| Compound | Space group | System | Functional | Mean distance to the nearest neighbour [Å] | Shortest distance from Al to its first shell of neighbours [Å] | Longest distance from Al to its first shell of neighbours [Å] |
|---|---|---|---|---|---|---|
| Ti2RuAl3 | No. 119 | +2.4% equibiaxial strain in (001), other strain components zero | GGA-PBEsol | 2.692 | 2.585 | 2.974 |